Computed values

unsupported 4-cation-layer (001) slab cleaved from ferroelectric o-HfO2 (Pca21), polar c axis, F⁻ adsorption on the positive face and F-for-O substitution on the negative face, 1 of each per 26 Å² surface cell
functional: r2SCAN+rVV10
remark: not checked against measurements
cation interlayer distance d_1,2, counted from the positive polar face: 2.377 angstrom
cation interlayer distance d_2,3, counted from the positive polar face: 2.516 angstrom
cation interlayer distance d_3,4, counted from the positive polar face: 2.481 angstrom

freestanding (001)-oriented tetragonal ZrO2 (P42/nmc) thin film with a thickness of 12 cation layers, pristine surface, indexed using lattice parameters 3.6, 3.6 and 5.2 Å
functional: r2SCAN+rVV10
remark: not checked against measurements
out-of-plane distance between metal-ion layers 1 and 2, numbered from each free surface and averaged over the two: 2.647 angstrom
out-of-plane distance between metal-ion layers 2 and 3, numbered from each free surface and averaged over the two: 2.627 angstrom
out-of-plane distance between metal-ion layers 3 and 4, numbered from each free surface and averaged over the two: 2.613 angstrom
out-of-plane distance between metal-ion layers 4 and 5, numbered from each free surface and averaged over the two: 2.610 angstrom
out-of-plane distance between metal-ion layers 5 and 6, numbered from each free surface and averaged over the two: 2.607 angstrom
out-of-plane distance between metal-ion layers 6 and 7, numbered from each free surface and averaged over the two: 2.608 angstrom